Calculated properties

amorphous InGaZnO₄, Zn atom (bonded to 4 O; 2.99 Å from the defect) at an O vacancy holding one H (charge +1; as H on metal; the missing O was bonded to 2 In, 1 Ga and 1 Zn; nearest metals Ga at 1.7 Å, In at 2.4 Å, Zn at 2.6 Å, In at 2.8 Å and Zn at 3.2 Å) by HSE06 on r2SCAN geometries (remark: such values missed their lab check; a learned potential made the glass) -> electric quadrupole interaction constant C_Q(⁶⁷Zn) 18.2 MHz